{"formula": "lanthanum zinc nickel germanide LaZnNiGe2", "sg": "I-4m2", "case": "Zn-site Mg (Mg_Zn), 1/5 substitution", "xc": "r²SCAN", "N(E) within ~0.4 eV of E_F [states/eV per atom]": 0.317}
{"formula": "strontium arsenide Sr5As3", "sg": "P63/mcm", "case": "As-site Si (Si_As), 1/12 substitution", "xc": "PET-MAD-S 1.6 (machine-learned potential)", "energy of substitution [eV]": 2.02}
{"formula": "CsMgI3", "sg": "P63/mmc", "case": "S substituting for I, 1 in 18", "xc": "r²SCAN", "energy of substitution [eV]": 1.81}
{"formula": "Co2Pt3NiCuAu", "sg": "P-1", "xc": "HSE12", "calculated VBM–CBM gap [eV]": 0.00}
{"formula": "Fe3Al2B2", "sg": "Cmmm", "case": "(100) surface, 7.2 Å film", "xc": "HSE12", "remark": "doubtful: it includes the strain energy of another functional's geometry", "surface formation energy [J/m2]": 2.06}
{"formula": "cubic barium metastannate", "sg": "Pm-3m", "xc": "HSE", "calculated width of the largest electronic gap close to E_F [eV]": 2.521, "calculated E_LUMO − E_HOMO [eV]": 2.521, "measured": "band gap 3.1 eV (perovskite)"}
{"formula": "intermetallic NbVRu2", "sg": "P4/mmm", "case": "neutral Ru antisite on the vanadium site (Ru_V), 32-atom simulation cell", "xc": "GGA-PBEsol", "N(E) within ~0.4 eV of E_F [states/eV per atom]": 1.004}
{"formula": "AgCuGa2TeSe3", "sg": "P1", "xc": "HSE", "volume [Å³/atom]": 25.0}
{"formula": "platinum boride Pt4B", "sg": "R-3m", "case": "(0001)-oriented surface, film 21.0 angstroms in thickness", "xc": "HSE", "N(E) within ~0.2 eV of E_F [states/eV per atom]": 0.507}
{"formula": "Ga2STe2", "sg": "Imm2", "case": "neutral Ga antisite on the Te site (Ga_Te), 35-atom simulation cell", "xc": "HSE", "calculated width of the largest electronic gap close to E_F [eV]": 1.515, "calculated E_LUMO − E_HOMO [eV]": 0.000}
{"formula": "inverse spinel nickel manganite", "sg": "Imma", "case": "neutral O monovacancy (V_O) (next to 2 Mn and 2 Ni), 28-atom supercell, referenced to the pure elements", "xc": "GGA-PBEsol", "E_f [eV]": 3.43}
{"formula": "VMoS3Se", "sg": "Pm", "xc": "r2SCAN+D3(BJ)", "N(E) within ~0.4 eV of E_F [states/eV per atom]": 0.507}
{"formula": "uranium dinitride", "sg": "Fm-3m", "xc": "rSCAN", "remark": "doubtful: it includes the strain energy of another functional's geometry", "formation energy per atom [eV atom⁻¹]": -1.64}
{"formula": "hafnium chromium silicide HfCrSi", "sg": "Pnma", "case": "(010)-oriented surface, film 3.4 angstroms in thickness", "xc": "GGA-PBEsol", "E_vac − E_F [eV]": 4.03}
{"formula": "ordered Ba3Hf0.5Zr1.5O7", "sg": "Amm2", "xc": "r²SCAN", "remark": "doubtful", "harmonic mean of the directional hole effective masses [m_0]": 1.482}
{"formula": "In3AsSb2", "sg": "C2/m", "case": "Sb-site Te (Te_Sb) (next to 5 In and 1 Sb), 1/8 substitution", "xc": "r2SCAN+SOC", "N(E) within ~0.4 eV of E_F [states/eV per atom]": 0.361}